At the AM05 level, BaSr3Pd intermetallic (Pm-3m, #221) shows a near-Fermi-level density of states (DOS, window half-width ≈ 0.4 eV) of 0.867 states/eV per atom.